First-principles data

At the PBEsol+SOC level, Mg4AuIn2 (#139) shows a λ of 0.35, a relative contribution of the three lowest phonon branches to λ of 26 %, a superconducting Tc of 0.00 K, an anisotropic superconducting transition temperature of 0.00 K, a γ (with electron-phonon mass enhancement) of 7.4 mJ/(K² mol of formula units) and a spin-summed Fermi-level DOS of 0.33 per eV per atom.